First-principles data

transition-state theory on r²SCAN+rVV10 predicts that the reaction GeH3* + H* → GeH2* + H2(g) (elimination from an adsorbed fragment; the group's H leaves with the other site's H) at two bonded surface atoms (Si-GeH3 and Si-H) on Si(110) with H termination away from the reaction site (1.25 nm² surface cell) (remark: not checked against measurements; may be too high, as the path was followed without spin) has a log₁₀ of the first-order rate constant for barrier crossing at 400 °C, in s⁻¹ of -4.6, a log₁₀ of the first-order rate constant for barrier crossing at 600 °C, in s⁻¹ of -0.5, a log₁₀ of the first-order rate constant for barrier crossing at 800 °C, in s⁻¹ of 2.0 and a log₁₀ of the first-order rate constant for barrier crossing at 1000 °C, in s⁻¹ of 3.8.